Simulation summary

According to r²SCAN+rVV10, a Ge atom (in GeI2; bonded to 2 I, and to 2 O of the surface) of the adsorbed product of the step O-H* + O-GeI3* → (O)2GeI2* + HI (earlier: GeI4 binds at O-H and loses I as HI) on amorphous SiO2 with 4.1 OH per nm² (coverage 0.69 per nm²) (remark: one small patch, and a learned potential made the glass; the surface is metastable, as it has a lower form; the product may have lower forms) has a length of the shortest germanium–iodine bond of 2.48 Å, a longest Ge–I bond of 2.49 Å, a length of the shortest bond from germanium to surface oxygen of 1.76 Å, a longest Ge–O(surf) bond length of 1.79 Å and a vertical distance above the highest heavy atom of the adsorbate-free surface of 0.7 Å.